First-principles data

crystal	space group	case	functional	computed band gap [eV]	measured
ordered YSb₀.₂P₀.₈	Immm, orthorhombic	+4.5% [010]/[001] shear strain	HSE	0.00	-
In₃NPAs	P3m1, trigonal	at a pressure of 1 GPa	SCAN	0.00	-
AgInRuH₆	P312, trigonal	-	r²SCAN	0.90	-
TiSi₃O₈	Pmmm, orthorhombic	-	HSE	2.73	-
Mg4STe2Se	Pm	-	HISS	2.82	-
Sr₆SnO₈	Fm3̄m, cubic	-	r²SCAN	2.91	-
BaMg₃Se₄	P6₃/mmc, hexagonal	-	HSE	2.45	-
Ti₂MoC₂Si	P3m1, trigonal	-	vdW-DF2	0.00	-
Mo₆IrCu	Pm3̄, cubic	-	AM05+SOC	0.00	-
CdZn₂S₂Se	I4̄m2, tetragonal	-	HSEsol	2.28	-
MgZnSeS	P1, triclinic	-	HISS	3.43	-
NaTaSe2	P-6m2	-	r2SCANh	0.94	-
NaInS₂	R3̄m, rhombohedral	-	DD-r2SCANH	3.30	band gap = 2.3 eV
Al3As2Sb	P3m1	-	r2SCANh	1.51	-
palmierite-type Ba₃Nb₂O₈	R3̄m, rhombohedral	-3% (101̄0) biaxial strain	MS1	5.13	-
hexagonal perovskite barium nickelate	-	+1.5% (101̄0) biaxial strain	HSE12s	3.46	-
MoMnAl	I4mm	-	TM	0.00	-
MgHg₂Zn₅S₈	P3m1, trigonal	-	GGA-PBEsol	0.69	-
2H-YCuO₂	-	ε_[0001] = +0.8%, uniaxial	PBEsol+U	3.13	unstrained YCuO2 (phase not stated): optical gap = 3.5 eV
SrCaY₂Au₄Zn₄	C2/m, monoclinic	-2.4% (001) biaxial strain	HISS	0.00	-
ordered Sn₁.₅Ge₁.₅C₂	R3m, rhombohedral	-	r²SCAN	0.00	-
cubic perovskite silver tantalate	-	-	LDA (VWN)	1.53	-
SnGe4O9	C2	-	DD-RSH-CAM	5.92	-
WC-type ZrSe	P6̄m2, hexagonal	-	LDA	0.00	-